First-principles data

- bare amorphous HfO2, surface Hf atom (bonded to 5 O, and to O of the adsorbate; 2.0 Å below the adsorbate-free surface's top heavy atom) beside intact adsorbed EtOH, coverage 0.84 per nm²: r2SCAN+rVV10 (remark: one small patch, and a learned potential made the glass; at best metastable, as a reacted form is lower) shortest Hf–O bond 1.97 angstrom, distance from Hf to its farthest bonded O neighbor 2.18 angstrom, d(Hf–O_ads) 2.14 angstrom